Calculated properties

Cs2CuF6 [Fm-3m], O substituting for F, 16.7% O / r2SCAN / total magnetic moment per cell: 0.788 μ_B / largest local magnetic moment (spin contribution): 0.448 μ_B
ordered CdS₀.₅Se₀.₅ [P3m1, #156], aluminum at the cadmium position (site 3 of 6), substitution level 1/18 / PBEsol (remark: doubtful) / total magnetic moment per cell: 0.251 μ_B / largest local magnetic moment (spin contribution): 0.014 μ_B
WMoS₃Se [P3m1, #156], antimony at the molybdenum position, substitution level 1/4 / rVV10 (remark: doubtful) / total magnetic moment per cell: 0.996 μ_B
BaSr₂Ti₃O₉ [P3̄m1, #164], vanadium at the titanium position (site 1 of 2), substitution level 1/9 / PBE / total magnetic moment per cell: 1 μ_B / largest local magnetic moment (spin contribution): 0.548 μ_B
Li₇TaO₆ [R3, #146], nickel at the lithium position (site 3 of 3), doped with 14.3% nickel / RPBE+U / total magnetic moment per cell: 1 μ_B / largest local magnetic moment (spin contribution): 1.150 μ_B
LaSc2BiO6 [R3], Zr substituting for Sc (site 2 of 2), 25% Zr / PBE / total magnetic moment per cell: 0.969 μ_B / largest local magnetic moment (spin contribution): 0.135 μ_B
4H-SiC [P63mc], neutral C vacancy (site 2 of 2), 72-atom cell / PBEsol (remark: doubtful: the moment doesn't fit the electron count, so bands are partly filled on this k-mesh) / total magnetic moment per cell: 1.222 μ_B / largest local magnetic moment (spin contribution): 0.048 μ_B
ordered Cd₀.₅Zn₀.₅Te [P3m1, #156], thallium at the cadmium position, substitution level 1/9 / HSE06 (remark: doubtful) / total magnetic moment per cell: 1 μ_B
ordered Mg₀.₂₅Zn₀.₇₅O [Pm, #6], neutral zinc-site vacancy (site 2 of 3), supercell size: 32 atoms / PBEsol (remark: doubtful: the moment doesn't fit the electron count, so bands are partly filled on this k-mesh) / total magnetic moment per cell: 1.88 μ_B / largest local magnetic moment (spin contribution): 0.227 μ_B
Sc₂Ga₂SiO₈ [C2/m, #12], neutral lithium in an interstitial position, supercell size: 39 atoms / PBEsol (remark: doubtful) / total magnetic moment per cell: 0.335 μ_B / largest local magnetic moment (spin contribution): 0.038 μ_B
zinc-blende BeSe [F-43m], Sb substituting for Se, 1 in 27 / PBEsol (remark: doubtful: the moment doesn't fit the electron count, so bands are partly filled on this k-mesh) / total magnetic moment per cell: 0.777 μ_B / largest local magnetic moment (spin contribution): 0.161 μ_B
AlGaB₄N₆ [Pm, #6], germanium at the boron position (site 1 of 4), substitution level 1/8 / LDA (remark: doubtful) / total magnetic moment per cell: 0.365 μ_B / largest local magnetic moment (spin contribution): 0.039 μ_B
Ta₂NbVO₁₀ [Pm, #6], nitrogen at the oxygen position (site 9 of 10), doped with 5% nitrogen / LAK / total magnetic moment per cell: 1 μ_B / largest local magnetic moment (spin contribution): 0.610 μ_B
InGa₃Al₂N₆ [Cm, #8], manganese at the aluminum position (site 1 of 2), doped with 25% manganese / PBE / total magnetic moment per cell: 4 μ_B / largest local magnetic moment (spin contribution): 3.085 μ_B
Ba₃Zr₂O₇ [I4/mmm, #139], arsenic at the oxygen position (site 1 of 3), substitution level 1/14 / PBEsol (remark: doubtful: the moment doesn't fit the electron count, so bands are partly filled on this k-mesh) / total magnetic moment per cell: 0.873 μ_B / largest local magnetic moment (spin contribution): 0.294 μ_B
ilmenite-type LiAsO3 [R-3], Ge substituting for As, 1 in 8 / RPBE+D3 / total magnetic moment per cell: 1 μ_B / largest local magnetic moment (spin contribution): 0.059 μ_B
Al₄SnO₈ [C2/m, #12], neutral aluminum-site vacancy (4-fold site), supercell size: 39 atoms / PBE+D3 / total magnetic moment per cell: 2.999 μ_B / largest local magnetic moment (spin contribution): 0.445 μ_B
Na6ZnSe4 [P63mc], P substituting for Se (7-fold site), 1 in 16 / r²SCAN+D3(BJ) / total magnetic moment per cell: 1 μ_B / largest local magnetic moment (spin contribution): 0.312 μ_B
Sr₃CuFe₂O₆ [P4/mmm, #123], neutral oxygen self-interstitial, supercell size: 48 atoms / r2SCAN (remark: doubtful) / total magnetic moment per cell: 29.09 μ_B
beta-Si₃N₄ [P6₃/m, #176], neutral silicon-site vacancy, supercell size: 28 atoms / LDA (remark: doubtful: the moment doesn't fit the electron count, so bands are partly filled on this k-mesh) / total magnetic moment per cell: 3.626 μ_B / largest local magnetic moment (spin contribution): 0.862 μ_B
Na₃BN₂ [P2₁/c, #14], neutral nitrogen self-interstitial, supercell size: 24 atoms / WC / total magnetic moment per cell: 1 μ_B / largest local magnetic moment (spin contribution): 0.429 μ_B
ordered In₀.₅Ga₀.₅Se [P3m1, #156], iron at the gallium position (site 1 of 2), substitution level 1/8 / LDA / total magnetic moment per cell: 3.001 μ_B / largest local magnetic moment (spin contribution): 2.851 μ_B
In₂GeSiO₇ [Cm, #8], magnesium at the indium position, doped with 16.7% magnesium / optB88-vdW / total magnetic moment per cell: 1 μ_B / largest local magnetic moment (spin contribution): 0.274 μ_B
LiF, neutral fluorine-site vacancy, supercell size: 32 atoms / PBE / total magnetic moment per cell: 1 μ_B / largest local magnetic moment (spin contribution): 0.015 μ_B